{"formula": "monoclinic C₁₂H₁₄B₂F₈N₂", "sg": "P2₁/c", "xc": "r²SCAN+rVV10", "NN C–H separation [Å]": 1.08, "NN C–N separation [Å]": 1.34, "nearest-neighbour C–C distance [Å]": 1.38, "NN B–F separation [Å]": 1.40}
{"formula": "CaAl2Sb2O7", "sg": "R32", "xc": "r²SCAN", "NN Al–O separation [Å]": 1.73, "NN Sb–O separation [Å]": 1.97, "NN Ca–O separation [Å]": 2.44}
{"formula": "Y2PtAl3", "sg": "R-3m", "xc": "r²SCAN", "NN Pt–Al separation [Å]": 2.72, "NN Y–Al separation [Å]": 3.18}
{"formula": "rhombohedral Cu₂ZnIrO₆", "sg": "R3", "xc": "r²SCAN", "NN Ir–O separation [Å]": 1.95, "NN Cu–O separation [Å]": 1.97, "NN Zn–O separation [Å]": 1.98}
{"formula": "trigonal Sr₂Bi₂Se₅", "sg": "P3̄m1", "xc": "r²SCAN+rVV10", "NN Bi–Se separation [Å]": 2.87, "NN Sr–Se separation [Å]": 3.08}
{"formula": "monoclinic CuInW₂O₈", "sg": "C2/c", "xc": "r²SCAN", "NN W–O separation [Å]": 1.80, "NN Cu–O separation [Å]": 2.07, "NN In–O separation [Å]": 2.12}
{"formula": "triclinic Ti₆IrN", "sg": "P1̄", "xc": "r²SCAN", "NN Ti–N separation [Å]": 2.00, "NN Ti–Ir separation [Å]": 2.49}
{"formula": "trigonal Ti₂Co₃Sn", "sg": "P3̄m1", "xc": "r²SCAN", "NN Ti–Co separation [Å]": 2.52, "NN Co–Sn separation [Å]": 2.62}
{"formula": "triclinic C₁₈H₃₆F₆N₄NiO₆S₄", "sg": "P1̄", "xc": "r²SCAN+rVV10", "NN N–H separation [Å]": 1.03, "NN H–C separation [Å]": 1.09, "NN C–F separation [Å]": 1.34, "NN O–S separation [Å]": 1.45, "NN N–C separation [Å]": 1.48, "NN C–S separation [Å]": 1.81}
{"formula": "orthorhombic La₅Cu₆", "sg": "Cmmm", "xc": "r²SCAN", "nearest-neighbour Cu–Cu distance [Å]": 2.45, "NN La–Cu separation [Å]": 3.00}
{"formula": "monoclinic FeU₂S₅", "sg": "C2/c", "xc": "r²SCAN", "NN Fe–S separation [Å]": 2.47, "NN U–S separation [Å]": 2.67}
{"formula": "orthorhombic La₂Ni₂Ir", "sg": "Immm", "xc": "r²SCAN", "nearest-neighbour Ni–Ni distance [Å]": 2.42, "NN Ni–Ir separation [Å]": 2.60, "NN La–Ni separation [Å]": 2.92}
{"formula": "BaCaZnSn", "sg": "F-43m", "xc": "r²SCAN", "NN Ba–Sn separation [Å]": 3.46, "NN Ba–Zn separation [Å]": 3.46, "NN Ca–Zn separation [Å]": 3.46}
{"formula": "cubic Sr₃Pd₆Ga₂", "sg": "Im3̄m", "xc": "r²SCAN", "NN Pd–Ga separation [Å]": 2.61, "NN Sr–Pd separation [Å]": 3.12}
{"formula": "monoclinic Fe₂SbS₃", "sg": "Pm", "xc": "r²SCAN", "NN Fe–S separation [Å]": 2.22, "NN Sb–S separation [Å]": 2.50}
{"formula": "cubic V₂MnRu", "sg": "Fm3̄m", "xc": "r²SCAN", "NN V–Mn separation [Å]": 2.59, "NN V–Ru separation [Å]": 2.59}